DFT results

Within PBEsol, RhNi2Al3 (C2/m) is found to have a V/N of 12.3 Å³ per atom.

The (110) surface plane of GaP (7.7-Å-thick slab) was studied in r2SCAN (remark: doubtful: it includes the strain energy of another functional's geometry), where its E_surf equals 0.89 J/m². Experimentally, it has a surface energy of 0.94 J/m² ((110) face, fracture energy, fracture experiments).

Within PBEsol, Al4Ni3Ag (R-3m, No. 166) (remark: doubtful: it includes the strain energy of another functional's geometry) is found to have a formation enthalpy of -0.27 eV per atom.

The (110) surface plane of LiGe (I4_1/a, No. 88) (7.0-Å-thick slab) was studied in PET-OMAD-S (machine-learned potential), where its E_surf equals 0.49 J/m².

Within r²SCAN+rVV10, Pt3SSe5 (Cm) is found to have a density of states N(E) averaged over approximately EF ± 0.2 eV of 0.162 states/eV per atom.

MoRuSi2 (Pmm2, No. 25) was studied in PBEsol, where its density of states N(E) averaged over approximately EF ± 0.4 eV equals 0.420 states/eV per atom and its energy of mixing ΔE_mix (reference states: RuSi and MoSi, both in space group P-6m2) equals -39.01 meV per atom.

Within revPBE+D3, the (11-20) surface plane of Cd2Zn3S4Te (R3m, No. 160) (6.1-Å-thick slab) is found to have an ionization potential of 5.36 eV.

La2Pd4AsP3 (Amm2, No. 38) was studied in LAK, where its density of states N(E) averaged over approximately EF ± 0.4 eV equals 0.291 states/eV per atom.

A neutral Ga-on-As antisite defect (next to 3 Ga and 1 In) in In2GaPAs2 (P3m1, No. 156) (simulation box of 24 atoms) was studied in PBE, where its average outward relaxation of the first-neighbor shell around the defect equals 0.023 angstrom and its largest host-atom relaxation distance equals 0.085 angstrom.

Within PBEsol, KCo2In9 (P6/mmm, No. 191) is found to have a density of states N(E) averaged over approximately EF ± 0.4 eV of 0.377 states/eV per atom.

Within PET-OMat-S+D3(BJ) (machine-learned potential), an isolated sheet of BiSbSe3 (R3m, No. 160) (1-layer-thick film) is found to have a cleavage energy of 0.37 J/m².

Within r2SCAN, Mg3Sb2P4 (P-43m, No. 215) is found to have a unit-cell edge length a of 6.127 angstrom.

Within SevenNet-0 (machine-learned potential), Hf2CN (P-3m1, No. 164) is found to have a formation enthalpy of -1.35 eV per atom.

Within PBE0@PBE, the (100) surface of LaSi2NbO8 (I-4m2) (3.5 Å film) is found to have a calculated smallest direct gap of 4.161 eV.

Hg2Al3InSe8 (C2) was studied in PBEsol, where its calculated density equals 5.615 g cm⁻³, its mean NN distance equals 2.458 angstrom, its unit-cell edge length a equals 8.109 angstrom, its lattice parameter b equals 11.04 angstrom, its cell length c equals 8.113 angstrom and its cell angle beta (conventional cell) equals 90.00 °.

Within PET-MAD-S 1.6 (machine-learned potential), the (100) surface plane of tetragonal GeAs (16.8-Å-thick slab) is found to have an E_surf of 0.56 J/m².